First-principles data

1. monoclinic HfO2 (space group P2_1/c, #14), (Ca_Hf + H_i) complex, in its lowest form at each charge: HSE06 hybrid DFT (remark: not checked against measurements) change in formation energy at a hydrostatic volume change of -1.5% (charge -1, Fermi level at the valence band top) 166 meV, change in formation energy at a hydrostatic volume change of +1.5% (charge -1, Fermi level at the valence band top) -159 meV, change in formation energy at -2% biaxial strain in the (001) plane (charge -1, Fermi level at the valence band top) 407 meV, change in formation energy at +2% biaxial strain in the (001) plane (charge -1, Fermi level at the valence band top) -357 meV, change in formation energy at -1% strain under uniaxial stress along [100] (charge -1, Fermi level at the valence band top) 112 meV, change in formation energy at +1% strain under uniaxial stress along [100] (charge -1, Fermi level at the valence band top) -116 meV
2. 4H-SiC, (B_Si + Be_Si) complex, in its lowest form at each charge: HSE06 hybrid DFT (remark: not checked against measurements) change in formation energy at a hydrostatic volume change of -1.5% (charge -1, Fermi level at the valence band top) -132 meV, change in formation energy at a hydrostatic volume change of +1.5% (charge -1, Fermi level at the valence band top) 120 meV, change in formation energy at -2% biaxial strain in the (001) plane (charge -1, Fermi level at the valence band top) -497 meV, change in formation energy at +2% biaxial strain in the (001) plane (charge -1, Fermi level at the valence band top) 174 meV, change in formation energy at -1% strain under uniaxial stress along [100] in the most favourable orientation (charge -1, Fermi level at the valence band top) -183 meV, change in formation energy at +1% strain under uniaxial stress along [100] in the most favourable orientation (charge -1, Fermi level at the valence band top) -18 meV